Mg6ZnIn2 intermetallic [P-62m] by GGA-PBEsol → E_form -0.10 eV atom⁻¹
FeCoPtNi intermetallic [R3m] by MACE-MPA-0 (machine-learned potential) → E_form -0.01 eV atom⁻¹
Ti2SnPtSe8 (titanium tin platinum selenide) [C2/m] by rVV10 → E_form -0.65 eV atom⁻¹
Ba4PBr5 [Immm] by GGA-PBEsol → E_form -2.06 eV atom⁻¹
TaIrCu2Ni2 [Imm2] by r2SCAN meta-GGA → E_form -0.21 eV atom⁻¹
CoNiB2 (cobalt nickel boride) [Pmc2_1] by optPBE-vdW → E_form -0.26 eV atom⁻¹
Ru3Co2RhAl6 intermetallic [Cmmm] by BLYP → E_form -0.72 eV atom⁻¹
Sn2S3 (tin sulfide) [P2_1/m] by HSE06 hybrid DFT (remark: doubtful: it includes the strain energy of another functional's geometry) → E_form -0.36 eV atom⁻¹; vs lab value: Sn2S3 (Pnma): formation enthalpy -63 kcal/mol (298 K)
ordered Hf0.375Zr0.5Ti0.125N [P3m1] by r2SCAN+SOC → E_form -1.85 eV atom⁻¹
Cs3CrF6 [Fm-3m] by r2SCAN+rVV10 → E_form -3.17 eV atom⁻¹
NiTa2S6 (nickel tantalum sulfide) [C2/m] by BEEF-vdW (remark: doubtful: it includes the strain energy of another functional's geometry) → E_form -0.86 eV atom⁻¹
Zr2CoPt [Pmc21] by SCAN (remark: doubtful: it includes the strain energy of another functional's geometry) → E_form -0.84 eV atom⁻¹